r²SCAN with spin–orbit coupling gives conduction-band electrons in monoclinic lithium carbonate a Seebeck coefficient at 600 K and a carrier concentration of 1e+18 cm⁻³ of -697 μV/K, a Seebeck coefficient at 600 K and a carrier concentration of 1e+19 cm⁻³ of -499 μV/K, a Seebeck coefficient at 600 K and a carrier concentration of 1e+20 cm⁻³ of -302 μV/K and a Seebeck coefficient at 600 K and a carrier concentration of 1e+21 cm⁻³ of -119 μV/K. r²SCAN with spin–orbit coupling predicts that holes in mercury beryllium sulfide HgBeS2 (Pna21) has a Seebeck coefficient at 600 K and a carrier concentration of 1e+18 cm⁻³ of 660 μV/K, a Seebeck coefficient at 600 K and a carrier concentration of 1e+19 cm⁻³ of 462 μV/K, a Seebeck coefficient at 600 K and a carrier concentration of 1e+20 cm⁻³ of 272 μV/K and a Seebeck coefficient at 600 K and a carrier concentration of 1e+21 cm⁻³ of 120 μV/K. r²SCAN with spin–orbit coupling predicts that conduction-band electrons in rubidium hexachlorostannate (Rb2SnCl6) (Fm-3m) has a Seebeck coefficient at 600 K and a carrier concentration of 1e+18 cm⁻³ of -493 μV/K, a Seebeck coefficient at 600 K and a carrier concentration of 1e+19 cm⁻³ of -298 μV/K and a Seebeck coefficient at 600 K and a carrier concentration of 1e+20 cm⁻³ of -125 μV/K. r²SCAN with spin–orbit coupling predicts that electrons in TiSnO4 (I41md) has a Seebeck coefficient at 600 K and a carrier concentration of 1e+18 cm⁻³ of -610 μV/K, a Seebeck coefficient at 600 K and a carrier concentration of 1e+19 cm⁻³ of -412 μV/K, a Seebeck coefficient at 600 K and a carrier concentration of 1e+20 cm⁻³ of -222 μV/K and a Seebeck coefficient at 600 K and a carrier concentration of 1e+21 cm⁻³ of -80 μV/K.